DFT results

WMoAl10 (space group P312), Hg substituting for Al (site 4 of 5), 1 in 30; SevenNet-0 (machine-learned potential); substitution energy: 1.1 eV
hexagonal ReSTe (space group P63mc, No. 186), atomically thin sheet, 1 layer thick; PBE; density of states within about 0.2 eV of the Fermi level: 0.738 states/eV per atom
orthorhombic O5V2(010) slab (space group Pmmn, No. 59), 17.4 Å thick film; r2SCAN; surface energy: 0.8 J/m²
B20 NiSi (space group P213), (001) surface, 4.5 Å film; PBEsol (remark: doubtful: it includes the strain energy of another functional's geometry); surface energy: 1.4 J/m²
orthorhombic AgAlCd2Te4 (space group Pmm2, No. 25), bismuth-for-tellurium substitution (next to 1 Ag, 1 Al and 2 Cd), 1 in every 16 substituted; r2SCAN (remark: doubtful); density of states within about 0.4 eV of the Fermi level: 0.130 states/eV per atom
CoNiSi2, (010) film, about 12 Å thick (on the ordered crystal's own axes); PBEsol; lattice constant a: 3.117 Å; lattice constant b: 5.182 Å; mean distance to the nearest neighbour: 2.233 Å; height between the outermost atoms: 10.50 Å
Nb2AsP (space group Imm2), (100) surface, 6.7 Å film; PW91; work function: 4.4 eV
delta′-NTi2(110) slab (space group I41/amd, No. 141), 7.3 Å thick film; PBEsol; work function: 3.4 eV
GeSi2C2Sn (space group P3m1), Ga substituting for Ge, 11.1% Ga; r2SCAN; density of states within about 0.4 eV of the Fermi level: 0.097 states/eV per atom
monoclinic N2OSiTi (space group Cc, No. 9); PBEsol; volume: 14 Å³ per atom
ordered W0.5Mo0.5Te2, atomically thin sheet; PBEsol; electron affinity: 3.7 eV
orthorhombic C3Hf2Ti (space group Cmmm, No. 65); PET-MAD-S 1.6 (machine-learned potential) (remark: without LO-TO splitting); top optical phonon: 656 cm⁻¹
monoclinic ordered Mg0.5Zn0.5Te (space group Cm, No. 8); GLLB-SC; calculated band gap: 2.3 eV
monoclinic Al2GaSb3 (space group Cm, No. 8), neutral antimony vacancy (site 1 of 4), relative to the pure elements, supercell of 36 atoms; PET-OMat-S (machine-learned potential); defect formation energy: 2.9 eV
hexagonal La2O3 (space group P-3m1), (11-20) surface, 9.8 Å film; r2SCAN; surface energy: 1.1 J/m²
trigonal ordered In0.75Ga0.25N (space group P3m1, No. 156), sulfur-for-nitrogen substitution (site 4 of 4), 1 in every 16 substituted; LDA (remark: doubtful: it includes the strain energy of another functional's geometry); substitution energy: 0.5 eV